Relaxed structures from a DFT study of Sc on Al's site next to Si on Al's site in AlN (P63mc)

They can include metastable forms and reference structures, such as a clean host or a free molecule. Learned potentials proposed many of the starting structures, and made any amorphous part.

A periodic cell (Al148N150ScSi, charge +1), relaxed in HSE06:
300
Lattice="15.5237 0 0 -7.7618 13.4439 0 0 0 14.9044" pbc="T T T"
Al 3.098 1.801 -0.001
Al 6.189 1.786 0.005
Al 9.314 1.821 0.006
Al 12.442 1.837 -0.001
Al -1.545 4.493 0
Al 7.754 4.489 0.004
Al -0.006 7.155 0.001
Al 6.216 7.158 0.001
Al -1.551 9.846 0.003
Al 1.506 9.82 0.004
Al 4.693 9.826 0
Al -4.659 9.859 0
Si -0.05 12.532 0.001
Al -6.192 12.55 0
Al -3.124 12.569 0.01
N -0.01 12.545 1.783
N 0.001 1.794 1.895
N 3.105 1.795 1.895
N 6.209 1.788 1.893
N 9.31 1.79 1.894
N 12.42 1.797 1.897
N -1.551 4.484 1.898
N 1.553 4.484 1.895
N 4.658 4.48 1.893
N 7.759 4.48 1.899
N 10.864 4.479 1.893
N -3.105 7.172 1.893
N -0.001 7.171 1.897
N 3.104 7.175 1.893
N 6.21 7.167 1.898
N 9.313 7.169 1.895
N -4.657 9.861 1.896
N -1.552 9.862 1.892
N 1.545 9.861 1.893
N 4.66 9.857 1.897
N 7.763 9.859 1.895
N -6.204 12.55 1.897
N 6.215 12.548 1.896
N -3.106 12.551 1.897
N 3.103 12.549 1.981
Al 1.552 0.898 2.484
Al 4.649 0.901 2.49
Al 7.759 0.91 2.477
Al 10.873 0.911 2.508
Al 13.974 0.898 2.486
Al 0.001 3.587 2.483
Al 3.103 3.588 2.484
Al 6.207 3.589 2.485
Al 9.313 3.591 2.487
Al 12.421 3.59 2.487
Al -1.554 6.274 2.486
Al 1.553 6.274 2.484
Al 4.656 6.274 2.482
Al 7.762 6.274 2.487
Al 10.865 6.274 2.481
Al -3.11 8.96 2.484
Al -0.004 8.955 2.491
Al 3.108 8.963 2.485
Al 6.214 8.959 2.487
Al 9.313 8.961 2.483
Al -4.662 11.649 2.489
Al -1.573 11.643 2.48
Al 1.554 11.639 2.497
Al 4.674 11.645 2.507
Al 7.767 11.65 2.486
N 1.553 0.897 4.38
N 4.657 0.897 4.381
N 7.762 0.882 4.366
N 10.866 0.906 4.396
N 13.97 0.896 4.384
N 0 3.586 4.38
N 3.105 3.586 4.38
N 6.209 3.582 4.379
N 9.312 3.582 4.382
N 12.419 3.586 4.383
N -1.553 6.276 4.381
N 1.552 6.276 4.38
N 4.656 6.274 4.379
N 7.762 6.273 4.382
N 10.867 6.274 4.378
N -3.103 8.965 4.379
N -0.002 8.963 4.382
N 3.102 8.968 4.382
N 6.209 8.962 4.383
N 9.315 8.963 4.38
N 4.663 11.648 4.397
N -4.654 11.652 4.382
N -1.544 11.658 4.367
N 1.532 11.653 4.38
N 7.764 11.652 4.383
Al 0 1.794 4.967
Al 3.102 1.795 4.969
Al 6.208 1.792 4.966
Al 9.313 1.794 4.974
Al 12.422 1.797 4.977
Al -1.552 4.483 4.967
Al 1.552 4.482 4.967
Al 4.656 4.482 4.968
Al 7.76 4.482 4.969
Al 10.866 4.482 4.968
Al -3.106 7.17 4.968
Al -0.001 7.168 4.969
Al 3.104 7.171 4.967
Al 6.209 7.169 4.968
Al 9.314 7.17 4.967
Al -4.658 9.858 4.969
Al -1.553 9.859 4.967
Al 1.548 9.857 4.975
Al 4.659 9.856 4.977
Al 7.763 9.858 4.968
Al -6.209 12.549 4.969
Al -0.005 12.548 4.99
Al 3.104 12.549 4.96
Al 6.213 12.548 4.977
Al -3.106 12.55 4.967
N 0.001 1.794 6.863
N 3.106 1.793 6.866
N 6.21 1.791 6.862
N 9.311 1.791 6.871
N 12.417 1.792 6.874
N -1.553 4.482 6.864
N 1.553 4.483 6.864
N 4.657 4.481 6.865
N 7.761 4.48 6.865
N 10.865 4.482 6.865
N -3.106 7.171 6.865
N -0.001 7.172 6.866
N 3.104 7.171 6.864
N 6.209 7.169 6.864
N 9.314 7.17 6.864
N -4.657 9.859 6.865
N -1.554 9.862 6.863
N 1.55 9.862 6.871
N 4.656 9.859 6.874
N 7.763 9.859 6.864
N -6.208 12.549 6.865
N -3.103 12.548 6.863
N -0.002 12.548 6.88
N 3.101 12.547 6.864
N 6.209 12.548 6.873
Al 0 3.586 7.449
Al -1.554 6.274 7.45
Al 7.762 6.274 7.449
Al 6.212 8.961 7.45
Al 7.764 11.65 7.45
Al -4.658 11.651 7.45
Al 1.552 0.897 7.45
Al 4.656 0.897 7.451
Al 7.758 0.901 7.455
Al 10.865 0.893 7.458
Al 13.974 0.899 7.451
Al 3.104 3.587 7.451
Al 6.208 3.586 7.451
Al 9.313 3.587 7.451
Al 12.419 3.589 7.451
Al 1.552 6.274 7.45
Al 4.657 6.274 7.45
Al 10.866 6.274 7.451
Al -3.106 8.962 7.452
Al -0.003 8.962 7.452
Al 3.104 8.96 7.452
Al 9.314 8.962 7.45
Al -1.559 11.649 7.454
Al 1.557 11.652 7.461
Al 4.654 11.653 7.457
N 1.553 0.897 9.348
N 7.757 0.9 9.35
N 13.975 0.899 9.345
N 0 3.587 9.347
N 3.105 3.586 9.349
N 9.314 3.586 9.349
N 12.418 3.589 9.347
N -1.554 6.275 9.347
N 1.552 6.275 9.348
N 4.656 6.274 9.349
N 7.762 6.273 9.346
N 10.866 6.274 9.349
N 3.102 8.96 9.349
N 6.212 8.961 9.345
N 9.315 8.962 9.348
N -1.559 11.649 9.35
N 7.766 11.65 9.346
N -4.656 11.652 9.349
N 4.657 0.896 9.352
N 10.864 0.89 9.368
N 6.208 3.583 9.351
N -3.105 8.963 9.351
N -0.005 8.964 9.352
N 1.556 11.653 9.367
N 4.652 11.655 9.365
Al 0.002 1.796 9.933
Al 3.102 1.795 9.932
Al 6.206 1.795 9.937
Al 9.307 1.798 9.93
Al 12.427 1.798 9.925
Al -1.551 4.483 9.931
Al 1.552 4.482 9.933
Al 4.656 4.482 9.934
Al 7.76 4.484 9.931
Al 10.866 4.483 9.934
Al -3.106 7.169 9.933
Al -0.002 7.167 9.931
Al 3.104 7.168 9.935
Al 6.21 7.168 9.931
Al 9.313 7.17 9.933
Al -4.659 9.859 9.932
Al -1.556 9.858 9.936
Al 1.551 9.851 9.93
Al 4.659 9.85 9.925
Al 7.763 9.858 9.932
Al -6.209 12.549 9.931
Al -3.11 12.549 9.933
Al -0.009 12.55 9.91
Al 6.218 12.552 9.925
Al 3.105 12.546 9.964
N 0.003 1.796 11.832
N 3.105 1.795 11.831
N 6.211 1.789 11.845
N 9.295 1.795 11.833
N 12.431 1.802 11.819
N -1.55 4.485 11.828
N 1.553 4.483 11.832
N 4.658 4.48 11.834
N 7.758 4.482 11.829
N 10.864 4.479 11.835
N -3.105 7.172 11.834
N -0.002 7.168 11.829
N 3.104 7.171 11.836
N 6.21 7.165 11.828
N 9.313 7.169 11.831
N 4.66 9.842 11.818
N -4.658 9.86 11.832
N -1.554 9.868 11.845
N 1.545 9.852 11.833
N 7.763 9.859 11.832
N -3.104 12.549 11.84
N -6.202 12.55 11.83
N -0.02 12.552 11.804
N 6.226 12.554 11.818
N 3.096 12.541 11.912
Al 1.553 0.898 12.416
Al 4.649 0.9 12.416
Al 7.756 0.882 12.394
Al 10.871 0.942 12.395
Al 13.977 0.899 12.413
Al 0.001 3.588 12.417
Al 3.103 3.588 12.416
Al 6.209 3.588 12.416
Al 9.307 3.593 12.415
Al 12.424 3.594 12.415
Al -1.554 6.273 12.416
Al 1.551 6.273 12.416
Al 4.658 6.274 12.416
Al 7.761 6.274 12.415
Al 10.865 6.275 12.417
Al -3.111 8.962 12.416
Al -0.008 8.95 12.414
Al 3.107 8.963 12.412
Al 6.216 8.953 12.415
Al 9.314 8.961 12.416
Al -4.659 11.65 12.415
Al 1.498 11.637 12.378
Al 4.703 11.626 12.393
Al -1.556 11.659 12.397
Al 7.773 11.651 12.415
N 7.757 0.778 14.347
N 1.556 0.897 14.316
N 4.653 0.899 14.316
N 13.972 0.896 14.316
N 10.871 1.045 14.273
N 0.002 3.589 14.316
N 3.106 3.587 14.314
N 6.216 3.567 14.317
N 9.29 3.592 14.315
N 12.431 3.614 14.313
N -1.555 6.278 14.314
N 1.553 6.278 14.316
N 4.656 6.274 14.316
N 7.763 6.269 14.315
N 10.865 6.277 14.315
N -0.023 8.94 14.312
N 6.23 8.935 14.313
N -3.101 8.977 14.316
N 3.093 8.991 14.318
N 9.321 8.96 14.315
N 1.311 11.625 14.299
N 4.795 11.575 14.27
N 7.802 11.647 14.313
N -4.637 11.651 14.315
N -1.507 11.708 14.347
Sc 3.11 12.546 14.825
Al 0.004 1.796 14.902
Al 1.555 4.484 14.902
Al 4.656 4.48 14.901
Al 10.864 4.485 14.899
Al -3.106 7.172 14.9
Al 3.103 7.175 14.9
Al 9.313 7.169 14.902
Al 7.771 9.854 14.9
Al 6.262 12.541 14.902

A periodic cell (Al148N150ScSi, net moment 1 μB), relaxed in HSE06:
300
Lattice="15.5237 0 0 -7.7618 13.4439 0 0 0 14.9044" pbc="T T T"
Al 0.021 1.79 0.007
Al 3.113 1.8 0.001
Al 6.208 1.797 -0.001
Al 12.41 1.806 0.003
Al -1.544 4.49 0.004
Al 1.551 4.474 -0.001
Al 4.657 4.479 0
Al 7.753 4.496 0.001
Al -3.103 7.171 0
Al 0.003 7.169 0.002
Al 6.197 7.178 0.002
Al -4.659 9.859 0.001
Al 1.599 9.871 0.009
Al 4.588 9.904 0.024
Al 7.73 9.853 0.003
Al -3.126 12.55 0.003
Al -6.186 12.569 0.013
N 6.217 12.546 1.776
N 0.001 1.788 1.897
N 3.105 1.794 1.898
N 6.208 1.793 1.899
N 9.31 1.802 1.9
N 12.424 1.794 1.898
N -1.549 4.481 1.901
N 1.551 4.476 1.898
N 4.656 4.48 1.899
N 7.759 4.485 1.899
N 10.868 4.481 1.896
N -3.105 7.169 1.898
N -0.002 7.162 1.902
N 3.104 7.167 1.895
N 6.211 7.164 1.902
N 9.313 7.172 1.897
N 1.541 9.848 1.923
N 4.675 9.845 1.932
N -4.659 9.861 1.898
N -1.557 9.858 1.899
N 7.762 9.863 1.896
N -3.113 12.55 1.901
N -0.007 12.547 1.898
N -6.208 12.552 1.902
N 3.097 12.566 2.046
Al 1.559 0.901 2.491
Al 4.658 0.898 2.486
Al 7.763 0.895 2.483
Al 10.859 0.917 2.512
Al 13.969 0.905 2.472
Al 0 3.588 2.486
Al 3.106 3.587 2.485
Al 6.209 3.586 2.484
Al 9.31 3.59 2.484
Al 12.42 3.59 2.485
Al -1.553 6.274 2.486
Al 1.552 6.273 2.482
Al 4.656 6.274 2.484
Al 7.761 6.273 2.485
Al 10.866 6.274 2.482
Al -3.105 8.962 2.482
Al -0.006 8.956 2.485
Al 3.102 8.963 2.488
Al 6.215 8.951 2.492
Al 9.317 8.962 2.482
Al -4.654 11.649 2.49
Al -1.556 11.649 2.485
Al 1.539 11.638 2.514
Al 4.64 11.631 2.493
Al 7.774 11.644 2.475
N 1.553 0.897 4.382
N 4.655 0.897 4.383
N 7.762 0.897 4.385
N 10.866 0.919 4.406
N 13.971 0.883 4.365
N -0.002 3.581 4.381
N 3.104 3.584 4.382
N 6.209 3.586 4.382
N 9.313 3.589 4.384
N 12.421 3.586 4.382
N -1.556 6.271 4.383
N 1.552 6.271 4.381
N 4.658 6.273 4.382
N 7.764 6.274 4.383
N 10.865 6.274 4.381
N -3.109 8.962 4.381
N -0.008 8.957 4.388
N 3.105 8.962 4.39
N 6.218 8.957 4.39
N 9.314 8.964 4.38
N 1.538 11.644 4.409
N -4.661 11.65 4.384
N -1.558 11.651 4.384
N 4.682 11.652 4.386
N 7.754 11.658 4.365
Al 3.105 12.551 4.943
Al 0 1.791 4.964
Al 3.106 1.794 4.97
Al 6.209 1.793 4.966
Al 9.31 1.8 4.978
Al 12.42 1.796 4.973
Al -1.553 4.482 4.969
Al 1.552 4.48 4.968
Al 4.657 4.481 4.967
Al 7.761 4.483 4.969
Al 10.866 4.482 4.968
Al -3.106 7.17 4.968
Al -0.002 7.167 4.967
Al 3.104 7.168 4.967
Al 6.211 7.166 4.97
Al 9.314 7.171 4.969
Al -4.657 9.857 4.97
Al -1.556 9.857 4.967
Al 1.546 9.852 4.973
Al 4.663 9.854 4.966
Al 7.763 9.858 4.966
Al -6.21 12.549 4.965
Al -3.107 12.548 4.968
Al -0.007 12.548 4.977
Al 6.212 12.547 4.987
N 0 1.792 6.86
N 3.103 1.792 6.867
N 6.207 1.794 6.863
N 9.313 1.795 6.874
N 12.423 1.794 6.869
N -1.552 4.48 6.867
N 1.551 4.479 6.864
N 4.657 4.48 6.864
N 7.761 4.483 6.866
N 10.867 4.482 6.866
N -3.106 7.17 6.866
N -0.002 7.166 6.863
N 3.104 7.166 6.864
N 6.21 7.169 6.866
N 9.314 7.172 6.867
N -4.659 9.858 6.868
N -1.557 9.858 6.863
N 1.55 9.856 6.871
N 4.659 9.86 6.865
N 7.765 9.861 6.862
N -6.211 12.548 6.861
N -3.108 12.548 6.865
N -0.004 12.549 6.874
N 3.107 12.548 6.855
N 6.213 12.549 6.877
Al 7.758 0.9 7.45
Al 1.55 6.272 7.448
Al 4.658 6.272 7.449
Al -0.005 8.96 7.447
Al 3.105 8.959 7.444
Al 6.212 8.962 7.448
Al -1.557 11.648 7.449
Al 1.555 11.653 7.447
Al 1.552 0.896 7.45
Al 4.657 0.897 7.451
Al 10.867 0.892 7.451
Al 13.974 0.902 7.452
Al 0 3.585 7.451
Al 3.105 3.586 7.451
Al 6.209 3.586 7.451
Al 9.314 3.588 7.454
Al 12.418 3.587 7.453
Al -1.553 6.274 7.452
Al 7.762 6.274 7.454
Al 10.866 6.275 7.454
Al -3.106 8.962 7.454
Al 9.314 8.963 7.455
Al 7.768 11.648 7.452
Al -4.658 11.651 7.451
Al 4.65 11.652 7.45
N 4.656 0.897 9.348
N 7.758 0.902 9.341
N 13.976 0.904 9.342
N 0 3.584 9.35
N 3.104 3.586 9.348
N 6.209 3.586 9.348
N 9.315 3.589 9.35
N -1.554 6.273 9.349
N 1.549 6.271 9.344
N 4.66 6.272 9.344
N -0.006 8.959 9.34
N 3.107 8.957 9.338
N 6.213 8.964 9.346
N -1.56 11.647 9.343
N 7.77 11.647 9.345
N -4.659 11.651 9.349
N 1.552 0.896 9.351
N 10.869 0.892 9.358
N 12.418 3.586 9.351
N 7.762 6.276 9.351
N 10.865 6.275 9.353
N -3.107 8.962 9.352
N 9.311 8.964 9.356
N 1.555 11.655 9.353
N 4.654 11.654 9.354
Al 0.002 1.795 9.937
Al 3.107 1.794 9.933
Al 6.208 1.795 9.935
Al 9.309 1.795 9.929
Al 12.423 1.795 9.932
Al -1.552 4.483 9.935
Al 1.553 4.482 9.934
Al 4.658 4.482 9.934
Al 7.76 4.483 9.936
Al 10.866 4.482 9.939
Al -3.105 7.17 9.938
Al -0.001 7.171 9.936
Al 3.104 7.164 9.925
Al 6.208 7.172 9.937
Al 9.313 7.17 9.939
Al -4.657 9.858 9.938
Al -1.551 9.857 9.938
Al 1.55 9.85 9.918
Al 4.656 9.853 9.925
Al 7.759 9.858 9.942
Al -6.207 12.548 9.935
Al -3.106 12.548 9.933
Al -0.01 12.552 9.916
Al 6.219 12.553 9.9
Al 3.103 12.546 9.958
N 0.001 1.791 11.842
N 3.105 1.794 11.831
N 6.206 1.796 11.832
N 9.305 1.799 11.82
N 12.438 1.793 11.831
N -1.55 4.483 11.832
N 1.551 4.477 11.832
N 4.657 4.48 11.831
N 7.759 4.487 11.833
N 10.869 4.48 11.838
N -3.105 7.17 11.835
N 0 7.168 11.832
N 3.104 7.155 11.814
N 6.207 7.175 11.835
N 9.312 7.174 11.838
N 1.55 9.841 11.802
N -4.659 9.859 11.837
N -1.55 9.858 11.837
N 4.656 9.856 11.818
N -6.208 12.549 11.838
N -3.113 12.55 11.829
N -0.026 12.56 11.8
N 6.24 12.562 11.782
N 7.754 9.869 11.851
N 3.111 12.538 11.889
Al 1.56 0.9 12.418
Al 4.658 0.897 12.418
Al 7.759 0.896 12.415
Al 10.864 0.927 12.42
Al 13.978 0.884 12.395
Al 0 3.588 12.418
Al 3.106 3.587 12.417
Al 6.209 3.587 12.42
Al 9.31 3.589 12.422
Al 12.424 3.588 12.422
Al -1.55 6.276 12.421
Al 1.552 6.272 12.418
Al 4.655 6.272 12.418
Al 7.757 6.278 12.423
Al 10.866 6.275 12.422
Al 3.1 8.948 12.4
Al -3.103 8.962 12.423
Al 0.007 8.96 12.435
Al 6.195 8.963 12.441
Al 9.311 8.965 12.423
Al 1.499 11.629 12.382
Al 4.718 11.647 12.368
Al -4.656 11.65 12.418
Al -1.561 11.652 12.418
Al 7.762 11.664 12.401
N 1.347 11.585 14.227
N 4.968 11.659 14.241
N 13.994 0.799 14.344
N 1.561 0.901 14.318
N 4.653 0.898 14.318
N 7.754 0.904 14.316
N 10.868 1.033 14.28
N -0.006 3.568 14.318
N 3.104 3.584 14.316
N 6.207 3.587 14.318
N 9.3 3.614 14.317
N 12.444 3.593 14.32
N -1.552 6.273 14.319
N 1.546 6.255 14.316
N 4.659 6.261 14.316
N 7.754 6.286 14.319
N 10.864 6.279 14.32
N 0.007 8.947 14.329
N 3.105 8.904 14.275
N -3.11 8.962 14.32
N 6.183 8.967 14.335
N 9.298 8.981 14.321
N -1.608 11.65 14.314
N -4.676 11.651 14.317
N 7.739 11.716 14.349
Al 9.307 1.821 14.9
Al 10.868 4.482 14.9
Al 3.103 7.15 14.895
Al 9.308 7.176 14.902
Al -1.543 9.856 14.9
Sc 3.091 12.431 14.866
Al -0.064 12.546 14.896
Si 6.273 12.547 14.888

A periodic cell (Al148N150ScSi, charge -1), relaxed in HSE06:
300
Lattice="15.5237 0 0 -7.7618 13.4439 0 0 0 14.9044" pbc="T T T"
Al 3.11 1.796 0
Al 6.21 1.795 0
Al 4.658 4.482 0.006
Al 7.763 4.481 0.003
Al 3.104 7.17 0.004
Al 6.21 7.168 0.004
Al 9.315 7.169 0.001
Al -4.658 9.859 0
Al -1.553 9.861 0
Al 1.552 9.86 0
Al 4.657 9.855 0.003
Al 7.762 9.855 0.004
Al -6.207 12.544 -0.001
Al -3.105 12.549 0
Al 0 12.549 -0.001
N -0.004 1.791 1.897
N 3.111 1.798 1.891
N 6.209 1.795 1.896
N 9.307 1.8 1.888
N 12.418 1.789 1.892
N -1.554 4.493 1.878
N 1.555 4.484 1.89
N 4.656 4.481 1.904
N 7.762 4.481 1.901
N 10.857 4.487 1.879
N -3.113 7.175 1.889
N 0.004 7.176 1.891
N 3.104 7.168 1.901
N 6.209 7.167 1.901
N 9.314 7.168 1.899
N -4.659 9.859 1.896
N -1.553 9.86 1.896
N 1.552 9.859 1.897
N 4.656 9.853 1.898
N 7.761 9.853 1.898
N -6.207 12.54 1.888
N -3.105 12.549 1.896
N -0.001 12.549 1.895
N 3.099 12.541 1.886
N 6.208 12.549 1.9
Al 1.561 0.891 2.462
Al 4.658 0.898 2.484
Al 7.761 0.899 2.483
Al 10.854 0.891 2.46
Al 13.969 0.896 2.499
Al -0.004 3.594 2.467
Al 3.099 3.587 2.493
Al 6.21 3.586 2.491
Al 9.32 3.589 2.495
Al 12.413 3.596 2.453
Al -1.555 6.286 2.468
Al 1.55 6.271 2.49
Al 4.656 6.273 2.491
Al 7.763 6.272 2.49
Al 10.866 6.269 2.494
Al -3.107 8.963 2.484
Al -0.001 8.964 2.485
Al 3.103 8.96 2.488
Al 6.209 8.96 2.49
Al 9.315 8.959 2.488
Al 4.652 11.648 2.478
Al 7.764 11.648 2.479
Al -4.657 11.651 2.485
Al -1.553 11.653 2.485
Al 1.55 11.651 2.485
N 1.578 0.881 4.34
N 10.837 0.881 4.341
N 12.416 3.604 4.324
N 4.661 0.896 4.378
N 7.755 0.896 4.376
N 13.962 0.901 4.418
N -0.015 3.604 4.351
N 3.091 3.587 4.392
N 6.209 3.587 4.388
N 9.326 3.587 4.392
N -1.555 6.301 4.353
N 1.545 6.27 4.386
N 4.653 6.272 4.387
N 7.763 6.272 4.386
N 10.871 6.267 4.388
N -3.106 8.969 4.378
N -0.002 8.967 4.381
N 3.099 8.957 4.383
N 6.208 8.959 4.386
N 9.317 8.956 4.383
N -4.654 11.649 4.381
N 1.547 11.649 4.382
N 4.644 11.642 4.367
N 7.77 11.643 4.369
N -1.553 11.653 4.381
Al 0.045 1.807 4.922
Al 12.362 1.823 4.902
Al -1.575 4.506 4.921
Al 3.107 1.79 4.971
Al 6.208 1.793 4.971
Al 9.307 1.793 4.971
Al 1.525 4.475 5.002
Al 4.649 4.479 4.977
Al 7.771 4.479 4.979
Al 10.896 4.471 5.031
Al -3.108 7.176 4.97
Al -0.005 7.173 4.968
Al 3.096 7.163 4.975
Al 6.209 7.165 4.975
Al 9.321 7.161 4.978
Al -4.659 9.859 4.97
Al -1.555 9.861 4.968
Al 1.55 9.858 4.97
Al 4.652 9.854 4.973
Al 7.764 9.854 4.973
Al -6.21 12.548 4.964
Al -3.106 12.549 4.969
Al 3.103 12.549 4.961
Al 6.206 12.519 4.97
Al -0.002 12.55 4.969
N 12.175 1.917 6.745
N 0.217 1.83 6.756
N -1.628 4.582 6.798
N 6.204 12.404 6.827
N 3.154 1.79 6.866
N 6.207 1.794 6.867
N 9.257 1.793 6.865
N 1.499 4.476 6.894
N 4.645 4.478 6.873
N 7.769 4.478 6.873
N 10.926 4.468 6.909
N -3.119 7.207 6.866
N -0.009 7.183 6.867
N 3.09 7.157 6.872
N 6.207 7.16 6.871
N 9.323 7.159 6.872
N 4.637 9.827 6.869
N 7.775 9.826 6.868
N -4.659 9.863 6.868
N -1.554 9.865 6.867
N 1.549 9.861 6.869
N -6.202 12.533 6.865
N -3.101 12.546 6.869
N -0.004 12.548 6.868
N 3.102 12.552 6.863
Al 1.615 0.889 7.444
Al 10.8 0.913 7.438
Sc 13.985 1.031 7.423
Al 9.363 3.592 7.444
Al -1.579 6.316 7.446
Al 4.655 11.625 7.449
Al 7.761 11.622 7.447
Al 4.673 0.896 7.458
Al 7.742 0.898 7.458
Al -0.14 3.512 7.497
Al 3.07 3.585 7.45
Al 6.21 3.586 7.45
Al 10.887 6.243 7.45
Al 1.53 6.257 7.458
Al 4.649 6.269 7.453
Al 7.769 6.268 7.452
Al 3.092 8.947 7.455
Al 9.324 8.946 7.454
Al -3.111 8.977 7.456
Al -0.003 8.968 7.453
Al 6.208 8.956 7.45
Al -4.656 11.648 7.454
Al -1.552 11.652 7.454
Al 1.552 11.654 7.451
Si 12.821 3.351 7.579
N 10.875 0.906 9.344
N 12.407 3.611 9.34
N 1.558 0.898 9.353
N 4.662 0.895 9.358
N 7.76 0.895 9.357
N 0.024 3.604 9.415
N 3.109 3.586 9.356
N 6.209 3.584 9.351
N 9.308 3.584 9.352
N -1.555 6.278 9.35
N 1.553 6.284 9.36
N 4.655 6.275 9.354
N 7.761 6.275 9.353
N 10.865 6.292 9.356
N -3.103 8.971 9.355
N -0.001 8.968 9.353
N 3.1 8.961 9.354
N 6.209 8.96 9.353
N 9.318 8.963 9.354
N 4.654 11.642 9.356
N 7.768 11.639 9.355
N -4.655 11.653 9.355
N -1.551 11.654 9.353
N 1.555 11.656 9.351
N 13.985 0.867 9.524
Al 3.107 1.795 9.939
Al 6.211 1.795 9.94
Al 9.317 1.797 9.933
Al 1.566 4.492 9.946
Al 4.658 4.48 9.933
Al 7.761 4.48 9.929
Al 10.85 4.499 9.908
Al -3.107 7.176 9.936
Al -0.001 7.173 9.936
Al 3.104 7.172 9.938
Al 6.209 7.168 9.935
Al 9.313 7.173 9.934
Al -4.658 9.861 9.938
Al -1.552 9.863 9.938
Al 1.553 9.862 9.936
Al 4.654 9.854 9.937
Al 7.764 9.853 9.937
Al -6.213 12.55 9.936
Al -3.104 12.549 9.938
Al 0.001 12.549 9.937
Al 3.113 12.554 9.932
Al 0.009 1.805 9.976
Al 12.435 1.796 9.965
Al -1.536 4.486 9.956
Al 6.214 12.519 9.967
N 3.11 1.794 11.84
N 6.211 1.795 11.838
N 9.313 1.792 11.833
N -1.557 4.487 11.849
N 4.661 4.483 11.835
N 7.76 4.483 11.831
N 10.865 4.486 11.822
N -3.105 7.176 11.835
N 0 7.174 11.836
N 3.107 7.173 11.837
N 6.209 7.169 11.836
N 9.311 7.171 11.834
N -4.658 9.86 11.836
N -1.552 9.862 11.836
N 1.553 9.861 11.834
N 4.655 9.854 11.838
N 7.763 9.853 11.838
N -6.21 12.547 11.84
N -3.103 12.548 11.837
N 0 12.548 11.835
N 3.107 12.55 11.835
N 0.019 1.799 11.872
N 12.406 1.807 11.857
N 1.565 4.492 11.85
N 6.21 12.521 11.867
Al 1.56 0.896 12.432
Al 4.66 0.898 12.42
Al 7.762 0.898 12.418
Al 10.863 0.899 12.425
Al 13.974 0.892 12.396
Al 0.008 3.593 12.423
Al 3.11 3.588 12.423
Al 6.211 3.588 12.421
Al 9.314 3.589 12.409
Al 12.411 3.595 12.429
Al -1.554 6.282 12.421
Al 1.555 6.28 12.423
Al 4.658 6.274 12.422
Al 7.762 6.273 12.419
Al 10.865 6.276 12.411
Al -3.105 8.966 12.42
Al 0 8.966 12.42
Al 3.104 8.962 12.422
Al 6.209 8.96 12.421
Al 9.315 8.96 12.421
Al 4.654 11.644 12.43
Al 7.765 11.643 12.431
Al -4.657 11.652 12.419
Al -1.552 11.653 12.421
Al 1.553 11.653 12.417
N 1.558 0.895 14.329
N 4.66 0.896 14.318
N 7.76 0.897 14.316
N 10.862 0.895 14.322
N 13.97 0.894 14.308
N 0.002 3.59 14.322
N 3.109 3.587 14.319
N 6.21 3.587 14.32
N 9.311 3.588 14.307
N 12.415 3.59 14.323
N -1.553 6.283 14.316
N 1.553 6.279 14.319
N 4.657 6.274 14.321
N 7.761 6.274 14.319
N 10.865 6.277 14.308
N -3.105 8.966 14.317
N 0 8.967 14.316
N 3.103 8.962 14.32
N 6.209 8.96 14.32
N 9.315 8.961 14.319
N 4.653 11.647 14.326
N 7.765 11.646 14.327
N -4.654 11.65 14.316
N -1.552 11.653 14.318
N 1.549 11.651 14.314
Al -0.004 1.792 14.897
Al 9.31 1.798 14.899
Al 12.422 1.79 14.897
Al -1.552 4.488 14.894
Al 1.556 4.485 14.901
Al 10.859 4.486 14.896
Al -3.11 7.173 14.9
Al 0.002 7.175 14.902
Al 3.101 12.545 14.9
Al 6.209 12.55 14.901
